First-principles data

r2SCAN run on cubic In2O3, (v_In–v_O) defect complex, In site surrounded by 6 O atoms averaging 2.19 Å away, m_tot(q = 0) = 1 μB, m_tot(q = -1) = 0 μB (remark: one charge is never the lowest (negative U); such barriers missed their lab check, and real ones can be far lower) finished: classical electron-capture energy barrier from the crossing of the configuration-coordinate curves, initial charge 0 = 0.00 eV, Marcus-theory energy barrier to electron capture, initial charge 0 = 0.02 eV
RPBE on r2SCAN geometries run on Rh in Fm-3m, dissolved Ca (remark: the same calculation in r2SCAN missed its lab check on differences between solutes) finished: Q_vac (equilibrium, from the most stable site) = 2.91 eV
PW6B95-D3(BJ)//ωB97X-D3(BJ) run on entrance-channel complex of the gas-phase WOF4 + SiCl3 → WOF3 + SiCl3F abstraction, S = 1/2 (remark: not checked against measurements; strong spin-orbit coupling is left out) finished: enthalpy at 298 K with respect to the infinitely separated reactants = -24.7 kJ mol⁻¹
r2SCAN+rVV10 on rev-vdW-DF2 geometries run on bare (10-10)-oriented GaN surface, ordered monolayer of the carboxylic acid C3H6O2 (R-COOH → RCOO* + H*, R = ethyl, H* on a surface anion) (remark: not checked against measurements; a small difference, which magnifies errors) finished: differential reaction energy per molecule from 2.43 to 3.04 molecules/nm² (negative = favorable) = -3.8 eV, differential reaction energy per molecule from 3.04 to 4.06 molecules/nm² (negative = favorable) = -2.4 eV
RPBE ΔSCF on r2SCAN+rVV10 geometries run on Ru(0001) with one fcc-bound H atom per top-layer Ru atom, C atom (in a molecule with no bond to the surface; bonded to 2 H, N and C; one of 2 alike) of intact adsorbed SiMe3(NEt2), surface concentration Γ = 0.99 nm⁻² (remark: not checked against measurements; at best metastable, as a reacted form is lower) finished: core-level C 1s binding-energy shift (relative to C bonded to 2 H, N and C in gaseous SiMe3(NEt2), after adding the adsorbate-free surface's work function) = -1.35 eV
r2SCAN on HSE06 geometries run on α-Al2O3 in R-3c, no. 167, (Cl_O–Mg_Al) defect complex, charge +1, spin 1/2, about C1 symmetry, nucleus: O with 3 Al at 1.85 to 1.96 Å and 1 Mg at 2.22 Å, 2.65 Å from the atom with the most spin (remark: this charge is never the stable one; in a test radical the isotropic part was over 25% off the all-electron value) finished: isotropic ¹⁷O hyperfine constant A_iso = -5.96 MHz, electron–nuclear dipolar coupling constant T for ¹⁷O (A∥ = A_iso + 2T) = -6.50 MHz
r2SCAN run on ZnO (wurtzite), Cd content 8.33% of cation sites, (0001) film, εxx = εyy = +2%, single SQS cell (Zn44Cd4O48), single ferroelectric domain (remark: the same calculation in r2SCAN+rVV10 missed its lab check) finished: d33,f along the film normal = 9.59 pm/V
DD-RSH-CAM run on tetragonal BaTiO3 in P4mm, Bi on Ba's site (remark: the perfect host is probably unstable at 0 K) finished: minimum Bi–O interatomic distance in charge state +1 = 2.22 Å, magnitude of the Bi displacement from its lattice site for defect charge +1 = 0.61 Å
rev-vdW-DF2 run on reaction Si(CH3)3(N(C(CH3)(NCH(CH3)2))(CH(CH3)2))* → Si(CH3)2(N(C(CH3)(NCH(CH3)2))(CH(CH3)2))* + CH3* on Co(0001) (remark: not checked against measurements) finished: reaction energy E_rxn, non-interacting separate adsorbates = -0.99 eV
RPBE//r2SCAN+rVV10 run on (111)A-oriented GaAs with a clean 2×2 surface, neutral O atom on As's site, 1.66 nm² surface cell (remark: r2SCAN+rVV10 missed its lab check; includes a rearrangement of the surface; its electronic state is in doubt) finished: E_seg, 6th → 2nd atomic layer (4-fold site), negative if favorable = -0.16 eV
transition-state theory on rev-vdW-DF2//r2SCAN+rVV10 run on clean surface of amorphous HfO2, etch step CH3F(g) → CH3 (on 1 O) + F (on 1 Hf), with the surface's O-Hf formed, and Hf-O parted (CH3F breaking its C-F bond), 1.19 nm² surface cell (remark: not checked against measurements; one patch of a glass that a learned potential made) finished: log10 of the rate in s⁻¹ at which a free site reacts over the barrier with the gas at 1 Torr, 250 °C = 0.0, log10 of the rate in s⁻¹ at which a free site reacts over the barrier with the gas at 1 Torr, 600 °C = 0.9, log10 of the surface reaction rate constant in s⁻¹ at 25 °C, from the adsorbed state = -4.2, log10 of the surface reaction rate constant in s⁻¹ at 250 °C, from the adsorbed state = 2.8, log10 of the surface reaction rate constant in s⁻¹ at 600 °C, from the adsorbed state = 6.6
r2SCAN run on interstitial H in amorphous In-Ga-Mg oxide (In:Ga:Mg = 1:1:1), charge -1, as a hydroxyl whose O is bonded to Mg at 2.04 Å, In at 2.17 Å, with the next O 2.4 Å from H (remark: a learned potential made the glass; this method's wavenumbers just missed their lab check) finished: harmonic O–H bond-stretching wavenumber = 3651 cm-1, O–H bond distance = 0.969 Å, Bader charge of H = 0.53 e
DD-PBE0 on HSE06 geometries run on α-quartz GeO2, (v_Ge–H_i) defect complex, charge 0, spin 1/2, about C1 symmetry, nucleus: Ge with 4 O at 1.73 to 1.78 Å, 1.78 Å from the atom with the most spin finished: ⁷³Ge quadrupolar coupling constant = -9.45 MHz, site spin magnetisation (Voronoi-cell integration) = -0.007 electrons
PBEsol on r2SCAN geometries run on TiTaN2 in I41/amd, no. 141, Ge_Ta center, atomically ordered alloy (remark: not checked against measurements) finished: solution energy of Ge relative to bulk Ge and bulk Ta = 3.91 eV
HSE06-D3(BJ)//r2SCAN+rVV10 run on (-111) HfF4, reaction Hf(C2H5)3* + F* + C2H6(g) → Hf(C2H5)4* + HF(g) at a top Hf atom (originally bonded to 6 F), 1.78 nm² surface cell (remark: not checked against measurements) finished: energy change on ligand uptake = 2.90 eV
HSE06 on r2SCAN geometries run on amorphous In-Ga-Zn oxide (In:Ga:Zn = 1:1:2), O atom (bonded to 2 In and 2 Zn; to 2 In and 1 Zn without the defect; 3.15 Å from the defect) at an O vacancy with one H 4.3 Å away (charge -1; as H on metal; the missing O was bonded to 2 In and 2 Zn; the metals nearest to the vacant site are In at 1.7 Å, Zn at 1.9 Å, Zn at 2.0 Å, Zn at 2.6 Å and Zn at 3.3 Å) (remark: such values missed their lab check; a learned potential made the glass; it may ionize in a larger cell; metals trap two of the electrons, and in HSE06 such forms are almost never as stable as charge +1; includes a lasting rearrangement of the glass) finished: C_Q(¹⁷O) = -3.27 MHz
rev-vdW-DF2//r2SCAN+rVV10 run on bulk solid GaF3 in R-3c, etch reaction GaF3(s) + CO(g) → GaF3(CO)(g) (remark: only r2SCAN+rVV10 has a lab check's verdict) finished: overall reaction energy per atom removed = 1.72 eV
ωB97X-D3(BJ) run on gaseous Mn(OH)(acac)⁻, quintet, anion of: (acetylacetonato)(hydroxo)manganese finished: net Hirshfeld charge on the Mn atom = 0.41 e, q_Hirshfeld(OH) = -0.41 e, net charge on the acac moiety from Hirshfeld population analysis = -1.00 e, integrated spin density on the Mn atom (Hirshfeld partitioning) = 4.57, Hirshfeld spin population on the hydroxo ligand = 0.11, Hirshfeld spin population on the acetylacetonato ligand = -0.68
LC-ωPBE-D3(BJ)/SMD//B3LYP-D4 run on H2O2/NH3 oxidation of the Ge-H bond in the germanium cluster model Ge(GeH3)3-H, in water, microsolvated by 3 additional waters, 1 M etchant with its components preassociated, oxidation in a single step (remark: this method missed its lab check) finished: ΔG(separated reactants → reactant complex) at 25 °C = 20.9 kJ mol⁻¹, Gibbs free energy of activation from the separated reactants, Ge–O and H–O forming, Ge–H and O–O breaking, H transferred, T = 25 °C = 165.1 kJ mol⁻¹, G(product complex) − G(separated reactants) at 25 °C = -332.2 kJ mol⁻¹
TASK on r2SCAN geometries run on wurtzite CdS, space group P6₃mc (No. 186), doped with Br at 2.78% of the S sites (5.5×10^20 cm^-3), periodically repeated neutral impurity, at the pure host's r2SCAN+rVV10 lattice constants, SOC not included (remark: the same calculation in HSE06 missed its lab check) finished: m_opt,∥c (undoped host, RBA, matched electron concentration) = 0.366 m0, conductivity effective mass perpendicular to c (pristine host, rigid-band model, same electron density) = 0.413 m0
HSEsol run on alpha-quartz SiO2 in P3221, no. 154, (Mg_Si–Mg_Si) defect complex, lowest formation energy configuration for each q (remark: depends on the cell's size; not checked against measurements) finished: relaxation volume ΔV_rel of the 0 charge state = 21.8 Å^3, slope of the defect formation energy versus biaxial strain in the (001) plane (tensile positive) for charge state 0 = -72 meV/%, dE_f/dε for uniaxial stress ∥ [100] (ε > 0 in tension, q = 0, min. over orientations) = -82 meV/%, strain sensitivity of the defect formation energy under [100] uniaxial tensile stress, signed maximum over orientations (q = 0) = 40 meV/%
HSE06 (partly with r2SCAN force constants) + T-matrix run on 4H-SiC in P63mc, Zr on Si's site, 4H polytype, quasi-cubic (k) Si site, neutral (remark: not checked against measurements; from a small supercell, whose images affect the defect strongly) finished: ν_res, lowest resonant scattering frequency of phonons, sharp or broad, from phase shifts = 4.1 THz
r2SCAN ΔSCF on r2SCAN+rVV10 geometries run on bare AlN(10-10), surface Al atom (bonded to H and 3 N; 0.1 Å above the adsorbate-free surface's top heavy atom) beside reacted SiH3(NiPr2) (split into C6H16NSi (on Al and N) and H (on Al)), coverage 1.08 per nm² (remark: its lab check passed, but had no case like this; its calibration, in a metal, may not carry over; other products may be lower) finished: binding energy Eb of the aluminum 2p3/2 level with respect to the vacuum level of the surface without adsorbates (calibrated to one measured line) = 78.09 eV
r2SCAN run on zircon-type HfSiO4, Au hopping between interstitial positions, path: the lowest for long-range travel along one line, charge +1 (remark: not checked against measurements) finished: ΔP_min, lowest principal value of the transition-state elastic dipole tensor less the orientational average of the ground-state one (P > 0 for expansion) = -2.4 eV, ΔP2 (ΔP1 ≤ ΔP2 ≤ ΔP3), principal values of the saddle-point elastic dipole minus the orientation-averaged ground-state dipole, positive = expansive = -1.5 eV, ΔP_max, largest principal elastic dipole of the transition state after subtracting the orientation-averaged ground-state dipole (positive for dilatation of the crystal) = 2.6 eV
detailed balance with unit sticking on rev-vdW-DF2 run on C2H4 adsorbed on Si-terminated HfSi(210) (axes b < c < a) (remark: this method missed its lab check on binding energies) finished: log10(kd/s⁻¹) for desorption at 200 °C = 7.2, log10(kd/s⁻¹) for desorption at 300 °C = 8.6, log10(kd/s⁻¹) for desorption at 400 °C = 9.5
binary-encounter-Bethe (BEB) theory on G0W0 levels//ωB97X-D3(BJ) run on gaseous 1-C6H12, name: 1-hexene (remark: this method missed its lab check) finished: peak electron-impact TICS = 17.0 Å²
optB86b-vdW on r2SCAN geometries run on TaSi2 in P6222, Be migration by the vacancy mechanism, on Si's site, paired with a vacancy of Si (remark: not checked against measurements; activation energies built on it missed their lab check) finished: migration barrier within the (001) plane = 0.85 eV, upper bound on the 3D migration barrier = 1.14 eV, highest transition-state energy among the impurity hops, referenced to the ground-state impurity–vacancy complex = 0.78 eV
PBE0-D3(BJ) on r2SCAN+rVV10 geometries run on a-SiOₓ (x = 1.75, Si40O70 model), reaction Si-Si + HBr → Si-Br + H-Si of one molecule with one Si-Si bond, one 2.3 Å bond taken for a low-energy product, attacked Si (3 O and 1 Si neighbours) and leaving Si (3 O and 1 Si neighbours at 110°, 110° and 111° to the bond) (remark: the glass is a bond-switching model) finished: calculated E_LUMO − E_HOMO at Γ for the starting cell without the molecule = 6.37 eV, calculated Eg(Γ) of the cell in the reactant complex = 6.38 eV, calculated band gap Eg at Γ for the transition structure = 5.61 eV, calculated band gap Eg of the simulation cell (Γ point, product) = 6.35 eV
DD-RSH-CAM run on GeSi3 in P-4m2, no. 115, Cu_Ge center, atomically ordered alloy (remark: less sure for a partly filled d or f shell; a charge may not be stable; this method missed its lab check) finished: charge-state transition level (-1/-2) under the CBM = 0.02 eV
HSE06 ΔSCF on r2SCAN geometries run on monoclinic Ga2O3, Ir_Ga center, charge 0, on the Ga site with 6 O at 1.94 to 2.07 Å, atom: O with 3 Ga at 1.88 to 2.06 Å and 1 Ir at 2.08 Å, 2.1 Å from the defect (remark: such values missed their lab check) finished: O 1s core-level shift relative to the same site in the perfect crystal = 0.27 eV, O 1s core-level binding energy shift relative to the average over O sites in the perfect crystal = 0.37 eV
RPBE run on zinc diffusing along a symmetric Σ3 (111)[1-10] tilt grain boundary in BCC molybdenum (remark: the same calculation in r2SCAN missed its lab check) finished: activation energy for migration of the Zn–vacancy pair on Mo sites along [1-10] = 1.20 eV, activation energy for migration of the Zn–vacancy pair on Mo sites along [11-2] = 1.20 eV, energy barrier for Zn interstitial or interstitialcy migration along [1-10] = 1.40 eV, energy barrier for Zn interstitial or interstitialcy migration along [11-2] = 1.40 eV
r2SCAN ΔSCF on r2SCAN+rVV10 geometries run on bare Pd(111), C atom (bonded to O and Mo, and to 2 Pd of the surface) of intact adsorbed Mo(CO)6, coverage 0.95 per nm² (remark: not checked against measurements; at best metastable, as a reacted form is lower) finished: C 1s core-level shift (work function of the adsorbate-free surface added) with respect to C bound to O and Mo in gaseous molybdenum hexacarbonyl = -2.70 eV, initial-state part of the C 1s shift (relative to C bonded to O and Mo in gaseous hexacarbonylmolybdenum, after adding the adsorbate-free surface's work function) = 0.36 eV, final-state (screening) part of the C 1s shift (relative to C bonded to O and Mo in gaseous hexacarbonylmolybdenum, after adding the adsorbate-free surface's work function) = -3.06 eV